According to PBE+D3(BJ), hexagonal VMoS2Se2 (P-6m2, no. 187) (on the lattice of WMoS2Se2) has a mean distance to the nearest neighbour of 2.440 Å and a mean distance from the V site to its 6 nearest neighbours of 2.465 Å.
At the SevenNet-l3i5 (machine-learned potential) level, Ru4SiPb (P-6m2) shows a lowest optical phonon at the zone centre (negative if imaginary) of -105.1 cm⁻¹.
According to WC, monoclinic CsRbGeBr3I3 (C2, no. 5) (on the lattice of CsRbSnBr3I3) has a calculated band gap of 0.2 eV.
In experiments on FeI2 (P-3m1), the density is 5315 kg/m³ (hexagonal, 298 K) and a = 4.04, c = 6.75 Å (CdI2 type). At the rev-vdW-DF2 level, FeI2 (P-3m1) shows a density of 5.639 g/cm³, a mean distance to the nearest neighbour of 2.803 Å, a lattice constant a of 3.961 Å, a lattice constant c of 6.711 Å and a mean distance from the I site to its 3 nearest neighbours of 2.803 Å.
According to PBE0@PBE, rhombohedral Ba4HfO6 (R-3c, no. 167) (+1% biaxial strain in the (0001) plane, other dimensions held) has a calculated band gap of 5.3 eV.
At the PBE+D3(BJ) level, trigonal TaReS2Se2 (P3m1, no. 156) shows a formation energy of -0.6 eV/atom.
According to r2SCAN meta-GGA, Co6Al2C (P4/mmm) (remark: doubtful: it includes the strain energy of another functional's geometry) has a formation energy of -0.1 eV/atom.
According to optB88-vdW, a sheet of Zr3S5Se has a calculated smallest direct gap of 1.024 eV.
According to RPBE+D3, orthorhombic In2SeS (Pmn2_1, no. 31) (at 6 GPa) has a volume of 23 Å³/atom.
According to r2SCAN meta-GGA, hexagonal V2WC3 (P-62c, no. 190) has a formation energy of -0.2 eV/atom.
According to r2SCAN meta-GGA, orthorhombic VWN2 (Pmn2_1, no. 31) (+4.5% biaxial strain in the (001) plane) has a volume of 12 Å³/atom.
At the PBE+U level, monoclinic TiSi2O6 (C2, no. 5) shows a calculated band gap of 4.5 eV.
According to r2SCAN meta-GGA, LiCrMn3O8 (R3m) has a net magnetic moment of 0.9 μB/atom.
According to DFT (PBEsol), orthorhombic GaAlNP (Pmc2_1, no. 26) has a shear modulus (Hill average) of 65.89 GPa and a Young's modulus (Hill average) of 167.6 GPa.
At the DFT (PBEsol) level, Mg2TiSiO6 (R3) shows a lattice constant a of 4.959 Å, a lattice constant c of 13.09 Å, a density of 3.943 g/cm³, a mean distance to the nearest neighbour of 1.857 Å, a shortest distance from Si to its first shell of neighbours of 1.751 Å and a longest distance from Si to its first shell of neighbours of 1.877 Å.
At the EAM (force field) level, Fe4Co3Pt (Im-3m) shows a lowest optical phonon at the zone centre (negative if imaginary) of 80.89 cm⁻¹.
According to DFT (PBEsol), orthorhombic Pb2ScTaO6 (Pmm2, no. 25) (on the lattice of Ba2ScTaO6) has a calculated band gap of 2.4 eV.
At the PET-OMAD-S (machine-learned potential) level, orthorhombic Ga6P2AsSb3 (Pmm2, no. 25) (remark: without LO-TO splitting) shows a highest zone-center phonon frequency of 325 cm-1.
At the PET-OMAD-S (machine-learned potential) level, rhombohedral Hf3Zr2C2N3 (R3m, no. 160) shows a volume of 12 Å³/atom.
At the DFT (PBE) level, monoclinic NaOH (+1% biaxial strain in the (001) plane) shows a mean electron effective mass of 0.48 m_e.
At the DFT (PBE) level, CdZnSeO (I212121) shows a volume of 19 Å³/atom.
At the DFT-LDA level, α-quartz SiO2 (P3_221, no. 154) (+0.5% biaxial strain in the (0001) plane) shows an energy relative to the unstrained cell of 0.001 meV/atom and a mean in-plane stress, positive in tension of 0.396 GPa.
According to DFT-LDA, Mg4NSbI2 (I-4m2) (remark: doubtful) has a density of states within about 0.2 eV of the Fermi level of 0.069 states/eV per atom.
According to PW91, KBiTe2 (R-3m) has an elastic constant C11 of 51.56 GPa.
According to DFT (PBEsol), rhombohedral Zn3InAlO6 (R3m, no. 160) (at 5 GPa) has a change in volume of -3.218 %.
According to RPBE, an atomically thin sheet of PbSnS2 (-0.75% biaxial strain in its plane) has a hole mass (harmonic mean over directions) of 0.304 m_e.
At the MACE-MPA-0 (machine-learned potential) level, cubic HfSc3N4 (Pm-3m, no. 221) (+3% uniaxial strain along [001]) shows a volume of 12 Å³/atom.
According to mBJ, InBN2 (P3m1) has a calculated band gap of 1.5 eV.
According to r2SCAN meta-GGA, orthorhombic WTiSi2 (Pmc2_1, no. 26) has a volume of 14 Å³/atom.
According to PET-OMat-S (machine-learned potential), orthorhombic TaRuIrCo (Pmmm, no. 47) (+1.6% uniaxial strain along [100]) has an energy relative to the unstrained cell of 2.412 meV/atom and a uniaxial stress, positive in tension of 3.498 GPa.
At the DFT-LDA level, orthorhombic Cu2SeBr2 (Pmmm, no. 47) (at 4 GPa) (remark: doubtful: it relaxed to a cell whose proportions differ from the given one's by over 8%) shows a density of states within about 0.2 eV of the Fermi level of 0.696 states/eV per atom.
According to optB88-vdW, rhombohedral Mo2CoNiSi2 (R-3m, no. 166) (+1% biaxial strain in the (0001) plane) has a density of states within about 0.2 eV of the Fermi level of 0.610 states/eV per atom.